DFT results

We ran PBEsol+D3(BJ) on a neutral P vacancy in LiBaP (P63/mmc) (24-atom cell, from the pure elements) (remark: doubtful: it includes the strain energy of another functional's geometry) and found that its E_f is 3.7 eV.
We ran HSE12 on Pd3Bi (Pmma) and found that its density of electronic states g(E) within roughly 0.4 eV on either side of the Fermi level is 0.328 states/eV per atom.
We ran SG4 on the Ca5Zn4Ga(101) surface (No. 123) (10.6 Å thick film) and found that its density of electronic states g(E) within roughly 0.2 eV on either side of the Fermi level is 0.575 states/eV per atom.
When a Fe dopant on an Ir site (Fe_Ir) in CaIr2Ge2 (No. 139) (on 1 of 10 sublattice sites) is calculated with optB88-vdW, the density of electronic states g(E) within roughly 0.4 eV on either side of the Fermi level is 0.343 states/eV per atom.
When WMoGe4 (No. 123) is calculated with DFT-LDA (remark: doubtful: it includes the strain energy of another functional's geometry), the formation energy is -0.1 eV per atom.
When a neutral Cd vacancy (V_Cd) (site 5 of 8) in Cd4SSe2Te (No. 160) (48-atom cell, μi = μi(pure element)) is calculated with SevenNet-l3i5+D3(BJ) (machine-learned potential), the E_f is 2.7 eV.
When Pt2NiCuAl6 (P3m1) is calculated with HSE06 hybrid DFT, the computed bandgap is 0.0 eV.
We ran GGA-PBEsol on Cd2Si2AsP3 (No. 5) and found that its V/N is 22 A^3/atom.